Simulation summary

## clean NiSi(010) surface (indexed in Pnma with b as the shortest axis), surface Si atom (bonded to 4 Ni and Si, and to Zn of the adsorbate; 0.2 Å above the adsorbate-free surface's top heavy atom; one of 2 alike) beside reacted ZnEt2 (split into C2H5Zn (on Ni and Si) and C2H5 (on Si)), adsorption density 0.44 nm⁻²
r2SCAN+rVV10 results
remark: the thin slab distorts; the surface is metastable, as it has a lower form; other products may be lower
smallest bond length d(Si–Ni): 2.26 Å
Si-Ni bond length (max): 2.51 Å
internuclear distance of the silicon-silicon bond: 2.51 Å
silicon–zinc bond distance to the adsorbate: 2.37 Å